First-principles data

compound; symmetry; system; theory; remark; result
MnSrCl4; P2/m; spins 120° spiral; HSE06; -; calculated energy band gap 5.00 eV
MgCu2PbSe4; I-4; -; PBEsol; -; DOS near E_F (about ±0.2 eV) 0.306 states/eV per atom
Yb2O2S; P-3m1; at 12 GPa; PBEsol; -; volume per atom 14.0 Å^3/atom
Ni2Mo3Ru3; P4mm; -; PBEsol; -; "DOS near E_F (about ±0.2 eV) 0.776 states/eV per atom; G_VRH 131.4 GPa; Young's modulus E in the Hill approximation 340.8 GPa; c11 388.4 GPa; c12 228.3 GPa; c13 217.5 GPa"
TiWCo2Si4; P2/m; -; PET-OMat-S (machine-learned potential); without LO-TO splitting; highest optical phonon frequency at Γ 437 cm-1
MnMg2Cl6; C2/m; spins ferromagnetic; LDA; -; net spin moment 0.56 μ_B/atom
MoAu5; P2/m; -1.6% biaxial strain in the (001) plane; HISS; -; "DOS near E_F (about ±0.4 eV) 0.295 states/eV per atom; maximum spin magnetic moment on a single atom 3.012 Bohr magnetons"
V6Ta; I4/mmm; on the lattice of TaNb6; PET-MAD-S 1.6 (machine-learned potential); -; bulk elastic modulus 64 GPa